Calculated properties

Calculations on $\mathrm{Zr_{Nb}}$ in foordite (SnNb$_2$O$_6$) (12.5% Zr doping) with DFT-HSE06 yield a calculated largest energy gap near the Fermi level of 2.090 eV and a calculated HOMO-LUMO gap of 0.000 eV. Experimentally, undoped SnNb2O6 (C2/c) has an optical gap of 2.3 eV (powder, diffuse reflectance). Calculations on Sr2Sn3O8 in C2/m with DFT-HSE06 yield a median photon energy of the optical transitions of 10.89 eV. With DFT (LDA), we obtain for the (110) Fe1 Ir1 Ti2 surface in Fm$\bar{3}$m, #225 (6.4 Å thick) a net magnetization of 0.02 Bohr magnetons per atom. With DFT-r2SCAN, we obtain for Cd substituting for Mg in MgRh4Zn2In in P4/mmm (1 in 4) a DOS within ~0.4 eV of E$_F$ of 0.485 states/eV per atom. Calculations on a neutral V vacancy in Ba2V2O5 in P4/mmm (36-atom cell) with DFT-r2SCAN (remark: doubtful) yield a highest spin moment of any atom of 1.658 μ_B. With DFT-HSE06, we obtain for Li1 N12 Na2 Nb3 Sc6 in Fmm2, #42 (remark: doubtful) an electron effective mass m* of 0.52 m₀. Calculations on the (001) Mn2 Ni4 Zn3 surface in C2/m, #12 (22.1 Å thick) with DFT-r2SCAN yield a net magnetization of 0.94 Bohr magnetons per atom. With HLE17, we obtain for a freestanding sheet of Ca1 I2 in R$\bar{3}$m, #166 (2-layer) an electron affinity of 3.83 eV. With DFT-HSE06, we obtain for the (11$\bar{2}$0) Al1 C1 N1 Si1 surface in P3m1, #156 (10.8 Å thick) a calculated minimum direct band gap of 3.161 eV. Calculations on the (110) Cl3 Cr1 Rb1 surface in C2/c, #15 (12.0 Å thick) with r2SCAN+rVV10 (remark: not the ground state) yield a highest spin moment of any atom of 3.578 μ_B. With optB88-vdW, we obtain for Co substituting for Ru in RuAgF6 in P-31c (1 in 6) a total magnetization of the cell of 17 μ_B and a highest spin moment of any atom of 1.942 μ_B. With HISS, we obtain for neutral $\mathrm{Ni_{Sc}}$ (next to 12 Ni and 4 Sc) in In1 Ni8 Sc3 in R3m, #160 (calculated in a cell of 36 atoms) (remark: doubtful: the average over energy may be far from the value at the Fermi level itself, and can even change the other way) a DOS within ~0.4 eV of E$_F$ of 0.471 states/eV per atom. Calculations on the (11$\bar{2}$0) ilmenite-type ZnSnO$_3$ surface in R$\bar{3}$, #148 (10.6 Å thick) with DFT-r2SCAN (remark: doubtful: the cell isn't fully relaxed) yield a surface energy per unit area of 1.42 J/m². Calculations on In3 Rh2 in P$\bar{3}$m1, #164 with PET-OMAD-S (machine-learned potential) yield a softest optical mode frequency at q = 0 (negative if unstable) of 104.7 cm⁻¹. Calculations on the (100) Mg1 O4 Zn3 surface in I4/mmm, #139 (8.5 Å thick) with DFT-r2SCAN yield a surface energy per unit area of 0.90 J/m². With DFT-HSE06, we obtain for a neutral As vacancy in SrBeAsH in P3m1 (36-atom cell, from the pure elements) (remark: doubtful: it includes the strain energy of another functional's geometry) a defect formation enthalpy ΔH$_f$ of 4.80 eV.